First-principles data

r²SCAN run on surface obtained by adding 8.4 O atoms per nm² to the bare (100) face of TiN, recoil ejection of O from the surface, primary knock-on atom O in the topmost position, 2 O–Ti bonds to the slab, directed along the normal toward vacuum, 0.71 nm² cell, 0 K finished: mean d_O-Ti to the surface prior to the kick = 1.84 Å, q_Bader of the kicked O (before the kick) = -1.08 e, average net atomic charge (Bader) per Ti atom bonded to it before the recoil is applied = 2.12 e